Computed values

Ca2Rh in I4/mmm was studied in optB88-vdW, where its calculated band gap equals 0.00 eV.

C3Si4Sn3 in Cm, monoclinic was studied in MACE-MPA-0 (machine-learned potential), where its atomic volume equals 16.8 Å³/atom.

Pb4ZnS5 in I4 was studied in MACE-MPA-0 (machine-learned potential), where its atomic volume equals 25.6 Å³/atom.

In2RhY in Cmcm, orthorhombic was studied in HSE06, where its ΔEf equals -0.80 eV atom⁻¹.

Within PBEsol, Al3As2Sb in P3m1 (-1% biaxial strain in the (0001) plane) is found to have a calculated band gap of 0.54 eV.

Within r²SCAN+D3(BJ), Ag2MgS4Si in I-42m, tetragonal (at a pressure of 4 GPa) is found to have an atomic volume of 20.2 Å³/atom.

Cs2F5MoO in I4mm, tetragonal was studied in LDA+U+SOC, where its largest local spin magnetic moment μ_spin equals 0.887 μ_B and its magnitude of the largest atomic orbital magnetic moment equals 0.069 μ_B.

Within PET-OMAD-S (machine-learned potential), RuPdO2 in R-3m is found to have a lowest q = 0 optical phonon frequency ν_opt (minus sign if imaginary) of 122.9 cm^-1.

Cu2SeSnTe3Zn in Cm, monoclinic was studied in PBEsol, where its B0 equals 56 GPa.

Within TASK, 2H delafossite CuInO2 is found to have a calculated band gap of 1.18 eV.

Within r²SCAN+rVV10, AlCuNiTi in F-43m, cubic ((001) biaxial strain, ε∥ = +1%, ε⊥ = 0) is found to have a density of states within about 0.2 eV of the Fermi energy of 0.488 states/eV per atom, a ⟨vF⟩ of 3.276 10⁵ m/s, a total energy per atom referenced to zero strain of 2.865 meV atom⁻¹ and an average in-plane stress (σxx + σyy)/2 (tensile > 0) of 3.469 GPa.

PbGe7 in P-4m2 was studied in LDA (remark: without LO-TO splitting), where its highest phonon wavenumber at q = 0 (without LO–TO splitting) equals 275 cm^-1.

Within HSE06, Ba4N2HI in R-3m is found to have a B0 of 36 GPa.

When unstrained Lu (P63/mmc) is measured, the band gap is 0 eV (a metal, no gap). Within r2SCAN, hexagonal close-packed Lu (+3% equibiaxial strain in (11-20)) is found to have a calculated band gap of 0.00 eV.

Al3Ga3P2Sb4 in P3m1, trigonal was studied in PET-MAD-S 1.6 (machine-learned potential), where its atomic volume equals 26.1 Å³/atom.

Within r2SCAN, Cl6CsMnSc in P312, trigonal (remark: doubtful) is found to have an electron band mass of 4.07 m0.